First-principles data

We ran r2SCAN+rVV10 on CuSSc2 (010) (No. 63) and found that its vacuum work function is 3.26 eV.
We ran r2SCAN on Fe8Ga (10-10) (No. 148) and found that its vacuum work function is 4.77 eV.